Q: What does DFT-PBEsol give for C4HfNb2Ta (C2/m) (-3% equibiaxial strain in (001), other strain components zero)?
A: The electronic density of states near the Fermi level (within about 0.2 eV) is 0.304 states/eV per atom, the strain energy E_s is 55.98 meV atom⁻¹ and the mean in-plane stress (negative in compression) is -27.64 GPa.

Q: What does DFT (LDA) give for SiTi (Fm-3m) (biaxially strained by -1.5% in the (001) plane)?
A: The cell volume per atom is 15.1 A^3/atom.

Q: What does DFT-PBE give for Co3Fe (Pmmm) (+2% uniaxial deformation along [010])?
A: The electronic density of states near the Fermi level (within about 0.2 eV) is 0.953 states/eV per atom, the Fermi velocity averaged over the Fermi surface is 3.184 10⁵ m/s, the spin polarization P close to the Fermi level is -56.98 % and the maximum spin magnetic moment on a single atom is 2.494 Bohr magnetons.

Q: What does DFT-PBE give for InScAl2N4 (Pm)?
A: The calculated density is 4.400 g cm⁻³, the average nearest-neighbor distance is 1.958 Å, the lattice parameter along the a axis is 5.202 Å, the unit-cell parameter b is 3.313 Å, the c-axis length is 5.906 Å and the conventional unit-cell parameter β is 90.16 °.